1. BiNbSi (space group P4/nmm): DFT (PBEsol) ΔHf -0.29 eV per atom
2. CuIr2Sn (space group Fm-3m): r²SCAN+D3(BJ) near-Fermi-level density of states (DOS, window half-width ≈ 0.2 eV) 0.312 states/eV per atom, average Fermi velocity 7.387 10⁵ m/s
3. Cd3SSeTe (space group Imm2): sX-LDA computed bandgap 1.01 eV
4. CuNiY2 (space group P4/mmm): rev-vdW-DF2 (remark: doubtful) average Fermi velocity 5.002 10⁵ m/s
5. Al4Mo (space group R-3m): DFT (PBEsol) (remark: without LO-TO splitting) top zone-centre optical mode 333 cm-1
6. MgLaAg2Ga2 (space group P-3m1): DFT (PBEsol) near-Fermi-level density of states (DOS, window half-width ≈ 0.2 eV) 0.605 states/eV per atom, modulus of rigidity (Hill average) 34.17 GPa, VRH Young's modulus 89.20 GPa, elastic modulus C11 142.1 GPa, elastic modulus C12 60.61 GPa, elastic modulus C13 48.60 GPa
7. C2Ge3La2SiW4 (space group I4mm), +1.6% uniaxial deformation along [110]: HSE06 hybrid DFT near-Fermi-level density of states (DOS, window half-width ≈ 0.4 eV) 0.299 states/eV per atom, energy relative to the unstrained structure 5.191 meV atom⁻¹, tension-positive uniaxial stress 6.109 GPa
8. ordered Hf0.5Zr0.5Br4 (space group P2): MACE-MPA-0+D3(BJ) (machine-learned potential) B0 11 GPa